[ωB97M-V/SMD//B3LYP-D4] the aqueous cleavage of the Ge-Si bond of Ge(SiH3)3-SiH3 (a cluster model of SiGe) by F⁻, 3 further explicit waters, etchant at 1 mol/L, direct path with no adduct (remark: this method missed its lab check; ωB97M-V's barriers for Ge and SiGe are far above those from measured etch rates): Gibbs energy barrier at 25 °C (largest rise from the reactants or any minimum reached first) = 182.5 kJ/mol, log10 of the Eyring rate per bond in s⁻¹ (25 °C, 1 mol/L of etchant) = -19.2, log10 of the second-order Eyring rate constant per bond in L mol⁻¹ s⁻¹ (25 °C, dilute limit) = -19.2
[PBE0-D3(BJ)/SMD//B3LYP-D4] B–O scission by HF(aq) + H3O⁺(aq) in borosilicate glass modeled as the B(OH)2–OSi(OH)3 cluster, 3 extra explicit H2O, [preassociated etchant] = 1 M, associative mechanism (remark: this method missed its lab check): Gibbs energy barrier at 25 °C (largest rise from the reactants or any minimum reached first) = 46.6 kJ/mol, log10 of the Eyring rate per bond in s⁻¹ (25 °C, 1 mol/L of preassociated etchant) = 4.6
[ωB97M-V/SMD//B3LYP-D4] Si–N bond cleavage in Si(NH2)2F-NHSiH3 (silicon nitride cluster model) via acid hydrolysis with aqueous H3O⁺, 6 additional explicit water molecules, 1 M etchant, associative mechanism (remark: this method missed its lab check; probably overstates the barrier, as another protonated group would leave first; ωB97M-V's Si-N barriers are far below those from measured etch rates): Gibbs energy barrier at 25 °C (largest rise from the reactants or any minimum reached first) = 31.4 kJ/mol, log10 of the Eyring rate per bond in s⁻¹ (25 °C, 1 mol/L of etchant) = 7.3
[r²SCAN-D4/SMD//B3LYP-D4] aqueous cleavage of the Si-C bond of Si(OH)3-CH2SiH3 (a cluster model of SiC or SiCO) by two HF, 3 extra explicit H2O, [preassociated etchant] = 1 M, associative mechanism (remark: this method missed its lab check): Gibbs energy barrier at 25 °C (largest rise from the reactants or any minimum reached first) = 147.3 kJ/mol, log10 of the Eyring rate per bond in s⁻¹ (25 °C, 1 mol/L of preassociated etchant) = -13.0
[r²SCAN-D4/SMD//B3LYP-D4] breaking of the Sc-O bond in a cluster model of Sc2O3, Sc(OH)F(H2O)-OSc(OH)2(H2O), on reaction with F⁻ in the aqueous phase, alternative path (not the lowest found) with the incoming ligand adding to the metal first, 3 extra explicit waters, 1 M etchant (remark: this method missed its lab check; the metal has fewer neighbors than in many solids, so may react far more easily than its film; the metal may hold too few waters; ωB97M-V's barriers on metals are below measured ones; forms with a further bridge, which can be much lower, were left out): Gibbs energy barrier at 25 °C (largest rise from the reactants or any minimum reached first) = 45.8 kJ/mol
[PBE0-D3(BJ)/SMD//B3LYP-D4] Si-Si bond oxidation by H2O2 in water (silicon cluster model Si(OH)3-SiH3), no further explicit waters, etchant at 1 mol/L, an alternative to the lowest path found, one-step oxidation (remark: this method missed its lab check; a closed shell was kept, though an open one is lower): Gibbs energy barrier at 25 °C (largest rise from the reactants or any minimum reached first) = 132.7 kJ/mol
[ωB97M-V/SMD//B3LYP-D4] the aqueous cleavage of the Si-O bond of Si(OSiH3)2Cl-OSiH3 (a cluster model of SiO2) by F⁻, 3 further explicit waters, etchant at 1 mol/L, associative path (remark: this method missed its lab check; a lower path may exist): Gibbs energy barrier at 25 °C (largest rise from the reactants or any minimum reached first) = 91.5 kJ/mol, log10 of the Eyring rate per bond in s⁻¹ (25 °C, 1 mol/L of etchant) = -3.2, log10 of the second-order Eyring rate constant per bond in L mol⁻¹ s⁻¹ (25 °C, dilute limit) = -2.8
[ωB97M-V/SMD//B3LYP-D4] H2SO4-promoted aqueous-phase hydrolysis of the Si-O linkage in the Si(OH)3-OSi(OH)3 cluster representing SiO2, 3 extra explicit H2O, [preassociated etchant] = 1 M, associative mechanism (remark: this method missed its lab check): Gibbs energy barrier at 25 °C (largest rise from the reactants or any minimum reached first) = 70.8 kJ/mol, log10 of the Eyring rate per bond in s⁻¹ (25 °C, 1 mol/L of preassociated etchant) = 0.4